{"formula": "aqueous conversion of [In(C5HF6O2)(H2O)4]²⁺ (octahedral, singlet, ligand bound by 2 carbonyl O) to [In(C5HF6O2)(H2O)5]²⁺ (pentagonal bipyramidal, singlet, ligand bound by 2 carbonyl O)", "case": "balanced by liquid water; ligand, in any protonation state: hexafluoroacetylacetonate", "xc": "ωB97M-V/SMD//B3LYP-D4 with no outer waters", "remark": "not checked against measurements", "standard Gibbs energy change (ΔG°, 25 °C) [kJ mol⁻¹]": 11.4}
{"formula": "aqueous-phase transformation of octahedral [InF2(H2O)4]⁺ (S = 0) into trigonal bipyramidal [InF2(H2O)3]⁺ (S = 0)", "case": "balanced by liquid water", "xc": "r²SCAN-D4/SMD//B3LYP-D4 with no outer waters", "remark": "not checked against measurements; a structure keeps a stray imaginary mode", "standard Gibbs energy change (ΔG°, 25 °C) [kJ mol⁻¹]": 33.2}
{"formula": "aqueous conversion of [Bi(NH3)(H2O)7]³⁺ (square antiprismatic, singlet) to [Bi(NH3)(H2O)6]³⁺ (capped trigonal prismatic, singlet)", "case": "balanced by liquid water", "xc": "ωB97M-V/SMD//B3LYP-D4 with 12 explicit outer waters and a learned potential's vibrations", "remark": "not checked against measurements; unsure by about 10 kJ/mol", "standard Gibbs energy change (ΔG°, 25 °C) [kJ mol⁻¹]": 23.0}
{"formula": "the aqueous conversion of [RuF3(OH)2(H2O)]²⁻ (octahedral, doublet) to [RuF3(OH)2]²⁻ (square pyramidal, quartet)", "case": "balanced by liquid water", "xc": "ωB97M-V/SMD//B3LYP-D4 with no outer waters", "remark": "not checked against measurements", "standard Gibbs energy change (ΔG°, 25 °C) [kJ mol⁻¹]": 45.4}
{"formula": "aqueous conversion of [Zr(C2O4)2(H2O)4] (square antiprismatic, singlet, ligand bound by 4 carboxyl O) to [Zr(C2O4)2(H2O)5] (tricapped trigonal prismatic, singlet, ligand bound by 4 carboxyl O)", "case": "balanced by liquid water; ligand, in any protonation state: oxalate", "xc": "LC-ωPBE-D3(BJ)/SMD//B3LYP-D4 with no outer waters", "remark": "not checked against measurements", "standard Gibbs energy change (ΔG°, 25 °C) [kJ mol⁻¹]": 36.9}
{"formula": "aqueous conversion of [In(C6H4O2)(OH)(H2O)3] (octahedral, singlet, ligand bound by 2 phenolic O) to [In(C6H4O2)(OH)(H2O)4] (pentagonal bipyramidal, singlet, ligand bound by 2 phenolic O)", "case": "balanced by liquid water; ligand, in any protonation state: catecholate", "xc": "r²SCAN-D4/SMD//B3LYP-D4 with no outer waters", "remark": "not checked against measurements", "standard Gibbs energy change (ΔG°, 25 °C) [kJ mol⁻¹]": 18.8}
{"formula": "the aqueous conversion of [Ce(C2O4)(H2O)6]²⁺ (square antiprismatic, singlet, ligand bound by 2 carboxyl O) to [Ce(C2HO4)(OH)(H2O)6]²⁺ (dodecahedral, singlet, ligand bound by 1 carboxyl O, protonated at carboxyl O)", "case": "balanced by liquid water; ligand, in any protonation state: oxalate", "xc": "LC-ωPBE-D3(BJ)/SMD//B3LYP-D4 with no outer waters", "remark": "not checked against measurements", "standard Gibbs energy change (ΔG°, 25 °C) [kJ mol⁻¹]": 14.1}
{"formula": "aqueous conversion of [Fe(C2H4NO2)2(H2O)2]⁺ (octahedral, sextet, ligand bound by 2 amine N and 2 carboxyl O) to [Fe(C2H4NO2)(C2H5NO2)(OH)(H2O)2]⁺ (octahedral, sextet, ligand bound by 1 amine N and 2 carboxyl O, protonated at amine N)", "case": "balanced by liquid water; ligand, in any protonation state: glycinate", "xc": "ωB97M-V/SMD//B3LYP-D4 with 12 explicit outer waters and a learned potential's vibrations", "remark": "not checked against measurements; unsure by about 10 kJ/mol", "standard Gibbs energy change (ΔG°, 25 °C) [kJ mol⁻¹]": 13.0}
{"formula": "the aqueous conversion of [GeF2(OH)2(H2O)2] (octahedral, singlet) to [GeF2(OH)2] (tetrahedral, singlet)", "case": "balanced by liquid water", "xc": "r²SCAN-D4/SMD//B3LYP-D4 with no outer waters", "remark": "not checked against measurements", "standard Gibbs energy change (ΔG°, 25 °C) [kJ mol⁻¹]": -7.5}
{"formula": "aqueous conversion of [Co(C10H12N2O8)(H2O)]²⁻ (capped trigonal prismatic, quartet, ligand bound by 2 amine N and 4 carboxyl O) to [Co(C10H12N2O8)]²⁻ (octahedral, quartet, ligand bound by 2 amine N and 4 carboxyl O)", "case": "balanced by liquid water; ligand, in any protonation state: ethylenediaminetetraacetate", "xc": "r²SCAN-D4/SMD//B3LYP-D4 with no outer waters", "remark": "not checked against measurements", "standard Gibbs energy change (ΔG°, 25 °C) [kJ mol⁻¹]": -9.9}
{"formula": "aqueous conversion of [Ta(C3H2O4)(C3H3O4)(OH)2(H2O)] (distorted octahedral, singlet, ligand bound by 3 carboxyl O, protonated at carboxyl O) to [Ta(C3H2O4)2(OH)(H2O)] (octahedral, singlet, ligand bound by 4 carboxyl O)", "case": "balanced by liquid water; ligand, in any protonation state: malonate", "xc": "ωB97M-V/SMD//B3LYP-D4 with no outer waters", "remark": "not checked against measurements", "standard Gibbs energy change (ΔG°, 25 °C) [kJ mol⁻¹]": 2.0}
{"formula": "aqueous conversion of [Ru(C6H4O2)(H2O)4] (octahedral, singlet, ligand bound by 2 phenolic O) to [Ru(C6H5O2)(OH)(H2O)4] (octahedral, singlet, ligand bound by 1 phenolic O, protonated at phenolic O)", "case": "balanced by liquid water; ligand, in any protonation state: catecholate", "xc": "PBE0-D3(BJ)/SMD//B3LYP-D4 with no outer waters", "remark": "not checked against measurements", "standard Gibbs energy change (ΔG°, 25 °C) [kJ mol⁻¹]": 31.5}
{"formula": "aqueous conversion of [Ni(NH2O)(H2O)5]⁺ (octahedral, triplet, ligand bound by 1 amine N) to [Ni(NH2O)(H2O)4]⁺ (octahedral, triplet, ligand bound by 1 O on N and 1 amine N)", "case": "balanced by liquid water; ligand, in any protonation state: hydroxylamine", "xc": "ωB97M-V/SMD//B3LYP-D4 with no outer waters", "remark": "not checked against measurements", "standard Gibbs energy change (ΔG°, 25 °C) [kJ mol⁻¹]": 0.5}
{"formula": "aqueous conversion of [Co(C2H4NO2)2(H2O)2] (octahedral, quartet, ligand bound by 2 amine N and 2 carboxyl O) to [Co(C2H4NO2)2(H2O)] (trigonal bipyramidal, quartet, ligand bound by 2 amine N and 2 carboxyl O)", "case": "balanced by liquid water; ligand, in any protonation state: glycinate", "xc": "LC-ωPBE-D3(BJ)/SMD//B3LYP-D4 with no outer waters", "remark": "not checked against measurements", "standard Gibbs energy change (ΔG°, 25 °C) [kJ mol⁻¹]": 0.6}
{"formula": "aqueous conversion of [ZrF(OH)(H2O)6]²⁺ (dodecahedral, singlet) to [ZrF(OH)(H2O)4]²⁺ (octahedral, singlet)", "case": "balanced by liquid water", "xc": "ωB97M-V/SMD//B3LYP-D4 with no outer waters", "remark": "not checked against measurements", "standard Gibbs energy change (ΔG°, 25 °C) [kJ mol⁻¹]": 5.2}
{"formula": "aqueous conversion of [MnCl2(H2O)4] (octahedral, sextet) to [MnCl2(H2O)2] (tetrahedral, sextet)", "case": "balanced by liquid water", "xc": "r²SCAN-D4/SMD//B3LYP-D4 with no outer waters", "remark": "not checked against measurements", "standard Gibbs energy change (ΔG°, 25 °C) [kJ mol⁻¹]": 3.3}
{"formula": "aqueous conversion of [TeF(OH)3(H2O)] (distorted square pyramidal, singlet) to [TeF(OH)3(H2O)2] (octahedral, singlet)", "case": "balanced by liquid water", "xc": "PBE0-D3(BJ)/SMD//B3LYP-D4 with no outer waters", "remark": "not checked against measurements", "standard Gibbs energy change (ΔG°, 25 °C) [kJ mol⁻¹]": 15.3}
{"formula": "coordination change in water from six-coordinate octahedral [ReO3Cl(H2O)2] to five-coordinate trigonal bipyramidal [ReO3Cl(H2O)] (both in the singlet state)", "case": "balanced by liquid water", "xc": "ωB97M-V/SMD//B3LYP-D4 with 12 explicit outer waters and a learned potential's vibrations", "remark": "not checked against measurements; unsure by about 10 kJ/mol", "standard Gibbs energy change (ΔG°, 25 °C) [kJ mol⁻¹]": 43.0}
{"formula": "aqueous conversion of [AsO2(HO2)(OH)]⁻ (tetrahedral, singlet, ligand bound by 1 O, protonated at O) to [As(HO2)(OH)5]⁻ (octahedral, singlet, ligand bound by 1 O, protonated at O)", "case": "balanced by liquid water; ligand, in any protonation state: peroxide", "xc": "ωB97M-V/SMD//B3LYP-D4 with no outer waters", "remark": "not checked against measurements", "standard Gibbs energy change (ΔG°, 25 °C) [kJ mol⁻¹]": 28.3}
{"formula": "aqueous conversion of [MoO2(C6H5O2)2] (distorted octahedral, singlet, ligand bound by 2 phenolic O and 2 phenolic OH, protonated at coordinated phenolic O ×2) to [MoO2(C6H5O2)(C6H6O2)(OH)] (octahedral, singlet, ligand bound by 1 phenolic O and 2 phenolic OH, protonated at coordinated phenolic O ×2 and phenolic O)", "case": "balanced by liquid water; ligand, in any protonation state: catecholate", "xc": "PBE0-D3(BJ)/SMD//B3LYP-D4 with no outer waters", "remark": "not checked against measurements", "standard Gibbs energy change (ΔG°, 25 °C) [kJ mol⁻¹]": 20.3}
{"formula": "aqueous conversion of [Ni(C2H4NO2)(H2O)4]⁺ (octahedral, triplet, ligand bound by 1 O on N and 1 carbonyl O, protonated at amide N) to [Ni(C2H4NO2)(H2O)3]⁺ (square pyramidal, triplet, ligand bound by 1 O on N and 1 carbonyl O, protonated at amide N)", "case": "balanced by liquid water; ligand, in any protonation state: acetohydroxamate", "xc": "PBE0-D3(BJ)/SMD//B3LYP-D4 with no outer waters", "remark": "not checked against measurements; a structure keeps a stray imaginary mode", "standard Gibbs energy change (ΔG°, 25 °C) [kJ mol⁻¹]": 16.0}
{"formula": "aqueous conversion of [MoOF(OH)3]⁻ (trigonal bipyramidal, doublet) to [MoOF(OH)3(H2O)]⁻ (octahedral, doublet)", "case": "balanced by liquid water", "xc": "ωB97M-V/SMD//B3LYP-D4 with 12 explicit outer waters and a learned potential's vibrations", "remark": "not checked against measurements; unsure by about 10 kJ/mol", "standard Gibbs energy change (ΔG°, 25 °C) [kJ mol⁻¹]": 13.0}
{"formula": "aqueous conversion of [BiCl5(H2O)]²⁻ (octahedral, singlet) to [BiCl5]²⁻ (square pyramidal, singlet)", "case": "balanced by liquid water", "xc": "LC-ωPBE-D3(BJ)/SMD//B3LYP-D4 with no outer waters", "remark": "not checked against measurements", "standard Gibbs energy change (ΔG°, 25 °C) [kJ mol⁻¹]": -7.0}
{"formula": "aqueous conversion of [Sr(NH3)(H2O)8]²⁺ (tricapped trigonal prismatic, singlet) to [Sr(NH3)(H2O)6]²⁺ (capped trigonal prismatic, singlet)", "case": "balanced by liquid water", "xc": "PBE0-D3(BJ)/SMD//B3LYP-D4 with no outer waters", "remark": "not checked against measurements", "standard Gibbs energy change (ΔG°, 25 °C) [kJ mol⁻¹]": -10.3}
{"formula": "aqueous conversion of [NbO2(OH)3]²⁻ (distorted trigonal bipyramidal, singlet) to [NbO(OH)5]²⁻ (octahedral, singlet)", "case": "balanced by liquid water", "xc": "ωB97M-V/SMD//B3LYP-D4 with no outer waters", "remark": "not checked against measurements", "standard Gibbs energy change (ΔG°, 25 °C) [kJ mol⁻¹]": 5.5}